DFT results

crystal, symmetry, case, theory, result
monoclinic CdZn15O16, Cm, -, r2SCANh, density ρ 5.85 g/cc; formation energy ΔE_cp relative to the most competing phases 10 meV per atom
(110)-oriented orthorhombic LaNi2Si surface, Cmcm, without spin polarization, DFT (r2SCAN), electron work function 2.81 eV